Calculated properties

Task: estimate the HSE06 hybrid DFT result for Ba₂AgCuS₄ [C2/m] (at the lattice parameters of Sr₂AgCuS₄) (remark: without LO-TO splitting).
Answer: highest zone-center phonon 362 cm-1

Task: estimate the PET-OMat-S (machine-learned potential) result for Ti₃Co₂Cu [P4/mmm] ((001)-plane biaxial strain: +3%) (remark: without LO-TO splitting).
Answer: highest zone-center phonon 268 cm-1